| crystal | space group | method | ΔH_mix relative to SnO₂ (P42/mnm) and GeO₂ (P42/mnm) [meV/atom] |
|---|---|---|---|
| tetragonal ordered Sn₀.₅Ge₀.₅O₂ | I4₁md | rigid-ion Morse (force field) | 44.59 |